When a Si dangling bond (backed by three Si, a centre of the Pb family) near the interface of Si2N2O on Si(001) (0.8 Å into the Si from interface 1, total charge +1, reaction: Si-H → bare Si + H in a nearby bond) is calculated with HISS (remark: one path at one site in one model; the same calculation in HSE06 missed its lab check), the energy of the transition state relative to the neutral passivated site alone and a hole at the valence edge of Si is 2.19 eV and the energy of the final state relative to the neutral passivated site alone and a hole at the valence edge of Si is 1.21 eV.